Calculated properties

When the recoil ejection of Cu from the surface of bare Cu(110) (kick 50° from the outward normal at a random open azimuth to the Cu atom, which has 7 Cu-Cu bonds to the surface and is outermost, 0.72 nm² cell at 0 K) is calculated with r²SCAN (remark: this method missed its lab check on differences between elements' cohesive energies), the frozen-atom removal energy (to take neutral Cu far away with every atom frozen) is 4.24 eV. We ran binary-encounter-Bethe (BEB) theory on G0W0 levels//ωB97X-D3(BJ) on gaseous MoF5(NH2) (name: amidopentafluoromolybdenum) (remark: not checked against measurements) and found that its peak total electron-impact ionization cross section is 12.6 Å² and its electron energy at the peak of the ionization cross section is 109 eV. We ran r2SCAN+rVV10 on the band of the skeletal bend at CH bonded to two C and Ir (the 4th highest in wavenumber of 4 such; 2 modes per cell) at the reacting site after the step RuCp2 → Ru(C5H5)* + C5H5* on Ir(111) + 1/4 ML O (fcc hollows, 2×2) (1.0 nm² cell) (remark: such values missed their lab check in r2SCAN+rVV10; the product may have lower forms) and found that its harmonic wavenumber of the band's lowest mode is 403 cm-1 and its harmonic wavenumber of the band's highest mode is 415 cm-1. We ran r2SCAN+rVV10 on a Rh adatom on Mg(0001) (remark: this method missed its lab check on metal adatoms) and found that its adsorption energy from the free atom (negative if bound) is -4.187 eV. When a phosphorus interstitial (P_i) in InAl3As4 (No. 215) (an ordered alloy) is calculated with r2SCAN with HSE06 band edges (remark: a lower state may be missing; such peaks were too low in GaN), the emission peak if radiative (hole capture at charge -1) is 0.98 eV. We ran HSE06 on oxygen interstitial (O_i) in amorphous In-Ga oxide with In:Ga = 3:1 (at a site where it rests at charge 0 as a peroxide ion, with O bonded to Ga at 2.07 Å, In at 2.25 Å, In at 2.61 Å, and O bonded to In at 2.05 Å, In at 2.19 Å) (remark: a learned potential made the glass; not checked against measurements, and a related check on crystals missed; the RPA puts such levels lower in energy; one site in one model; includes a lasting rearrangement of the glass) and found that its transition level below conduction band (0/-2) is 0.58 eV. We ran RPBE + harmonic transition-state theory on rescaled r2SCAN geometries and vibrations on argon diffusing interstitially in titanium trialuminide (No. 139) (at rest Ar takes a site of Al and pushes that atom out, in the slowest direction, along [001]) (remark: not checked against measurements; the lowest interstitial has a host atom off its site, which may take a high barrier to reach; in the undisturbed crystal it would dissolve less, bind to vacancies much more strongly and perhaps move faster; one saddle of the network is mostly a move of host atoms, with an assumed prefactor; most of the impurity would be trapped at vacancies, so a measured diffusivity would be lower; reaching this path from the most stable site may cost more) and found that its log10 of the diffusivity in m²/s (100 °C) is -30.4, its log10 of the diffusivity in m²/s (400 °C) is -20.0, its log10 of the diffusivity in m²/s (800 °C) is -15.1, its activation energy of diffusion (Arrhenius slope at 400 °C) is 1.74 eV and its log10 of the diffusion prefactor D0 in m²/s (400 °C) is -7.0. When the reaction Rh(CH2CHCH2)(CO)2* → Rh(CH2CCH2)(CO)2* + H* on Si-terminated MnP-type RhSi(011) (axes b < a < c) precovered with 12.6 H per nm² (1.58 nm² cell) is calculated with harmonic transition-state theory on optB88-vdW//rev-vdW-DF2 (remark: the same calculation in rev-vdW-DF2 missed its lab check on clean surfaces' barriers; the layer rearranges into a higher form than its reference, and a lower one may exist; the barrier may be too low, as DFT didn't follow the whole path; may be too fast, as any rise to the separated fragments isn't counted), the log10 of the forward rate constant in s⁻¹ (200 °C) is -5.9, the log10 of the forward rate constant in s⁻¹ (300 °C) is -2.4, the log10 of the forward rate constant in s⁻¹ (400 °C) is 0.0 and the log10 of the reaction probability per collision from the gas (300 °C, if the layer doesn't block it) is -10.4. When rhodium diffusion by exchange with a vacancy in tungsten hemicarbide (No. 162) (on W's site, paired with a vacancy of W) is calculated with optB86b-vdW on r2SCAN geometries (remark: not checked against measurements), the solute-vacancy binding energy (positive if they attract) is 0.35 eV. We ran r2SCAN on r2SCAN+rVV10 geometries on an O atom (in C2H6OSSb; bonded to C and Sb; accepting an H bond from O) of the adsorbed product of the step O-Sb(OEt)2* + H2S → O-Sb(OEt)(SH)* + EtOH (earlier: Sb(OEt)3 binds at O-H and loses OEt as EtOH) on α-cristobalite SiO2(101) with 4.9 Q³ silanols/nm² (coverage 0.61 per nm²) (remark: the product may have lower forms) and found that its Bader charge of O (ground state) is -1.18 e. When the fluorine–scandium complex (F_N–Sc_Ga) in wurtzite gallium mononitride (net spin 1 μB at charge +1 and 0 μB at charge 0) is calculated with r2SCAN + one-dimensional multiphonon theory with HSE06 coupling (remark: one charge is never the lowest (negative U); it has rearranged away from the named sites; such values missed their lab check badly, and real capture can be far faster), the direct multiphonon capture cross-section at 300 K (hole capture at charge 0) is 7.3e-17 cm². When Sb adsorbed on free-standing monolayer 1T-ZrS2 is calculated with HSE06 (remark: not checked against measurements), the formation energy when neutral (from solid Sb) is 1.93 eV. We ran r²SCAN on hcp Ru (11-24)[1-100] symmetric tilt grain boundary containing Zr (substituting on the most compressed Ru site, one solute atom per 0.65 nm²) (remark: this method missed its lab check) and found that its segregation energy from a substitutional site in bulk Ru (negative if bound) is -0.08 eV. When the band of the symmetric Si-B stretch of BH2 bonded to two Si (one mode per cell) at the reacting site after the step B2H6(g) → BH3* + BH3(g) (at the two atoms of one dimer (bare Si and bare Si)) on otherwise hydrogen-saturated 2×1 silicon (001) surface (2.4 nm² cell) is calculated with GGA-PBEsol (remark: the product may have lower forms), the mean length of the stretching bonds is 2.060 Å. When the second transition state in the aqueous cleavage of the Si-C bond of Si(OH)2F-CH2SiH3 (a cluster model of SiC or SiCO) by water (helped by NH3) (3 further explicit waters, etchant at 1 mol/L, associative path; at this point: Si-C breaks and H transfer) is calculated with B3LYP-D4/C-PCM, the Si-C distance (bond to the leaving group) is 2.809 Å and the magnitude of the imaginary frequency is 301 cm-1. We ran LC-ωPBE-D3(BJ)/SMD//B3LYP-D4 on the aqueous cleavage of the Si-Ge bond of Si(OH)3-GeH3 (a cluster model of SiGe) by water (helped by NH3) (3 further explicit waters, etchant at 1 mol/L, associative path) (remark: this method missed its lab check; ωB97M-V's barriers for Ge and SiGe are far above those from measured etch rates) and found that its Gibbs energy barrier at 25 °C (largest rise from the reactants or any minimum reached first) is 62.3 kJ/mol and its log10 of the Eyring rate per bond in s⁻¹ (25 °C, 1 mol/L of etchant) is 1.9.